SevenNet-l3i5 (machine-learned potential) predicts that a sheet of InGa5Se6 (remark: doubtful: the cell and its end members may not have kept one structure) has an alloy formation energy referenced to the corresponding InSe and GaSe sheets of 8.180 meV per atom.